First-principles data

| crystal | symmetry | method | remark | energy of mixing from BaMnNiAs2 and BaMnNiSb2 in the I-4m2 structure [meV/atom] |
|---|---|---|---|---|
| Ba2Mn2Ni2SbAs3 | C2 | SevenNet-l3i5 (machine-learned potential) | doubtful: the cell and its end members may not have kept one structure | 5.944 |